DFT results

With r2SCAN meta-GGA, we obtain for Cu₂AgSn₆ (C2/m, No. 12) a mean distance from the Cu site to its 9 nearest neighbours of 2.810 Å.